ordered Hf0.5Ti0.5N in P2/m, neutral Ti vacancy (site 2 of 2), 24-atom supercell, referenced to the pure elements
functional: SevenNet-0 (machine-learned potential)
energy of formation: 2.97 eV